DFT-PBEsol gives Hf3WCo2Ge3 (Amm2) (on the lattice of Ti3WCo2Ge3) a mean distance to the nearest neighbour of 2.438 Å and a mean distance from the Hf site to its 11 nearest neighbours of 2.762 Å.